{"compound": "BaAg2ZnAl", "space_group": "Imm2", "method": "r²SCAN", "reflectance at a wavelength of 450 nm [%]": 64, "reflectance at a wavelength of 550 nm [%]": 65, "reflectance at a wavelength of 633 nm [%]": 70, "reflectance at a wavelength of 650 nm [%]": 70}